* Mg5HgO6 (P2/m): DFT-PBEsol mean electron effective mass 0.29 electron masses
* AcBr2I (#63): OFR2 mean electron effective mass 0.60 electron masses
* ordered Zr0.5Ti1.5N2O (#8): DFT-r2SCAN (remark: doubtful) mean electron effective mass 0.78 electron masses
* AuPO4 (#82): DFT (LDA) mean electron effective mass 4.02 electron masses